| Compound | Space group | Case | Method | Result |
|---|---|---|---|---|
| A15 V3As | Pm-3n | (100) surface | r²SCAN | surface energy 2.5 J/m2 |
| K₂ThS₃ | C2/m, No. 12 | - | r2SCAN+rVV10 | lattice thermal conductivity along a at 300 K by the Boltzmann equation in r2SCAN 2.67 W/(m K); lattice thermal conductivity along b at 300 K by the Boltzmann equation in r2SCAN 2.14 W/(m K); lattice thermal conductivity along c at 300 K by the Boltzmann equation in r2SCAN 1.68 W/(m K); free path beyond which half of the heat is carried at 300 K by the Boltzmann equation in r2SCAN 27.4 nm; mean lattice thermal conductivity with one isotope of each element at 300 K by the Boltzmann equation in r2SCAN 2.12 W/(m K); share of the heat-carrying phonons' scattering that is by four-phonon collisions at 300 K by the Boltzmann equation in r2SCAN 8.8 % |
| Th₃IrTe₂ | C2/m, No. 12 | - | r²SCAN | net moment 0.0 μB/atom |
| Zr6Ru7Al16 | Fm-3m | - | PBEsol, Reuss's bound at 300 K | Reuss bulk modulus at 300 K by PBEsol 149.2 GPa |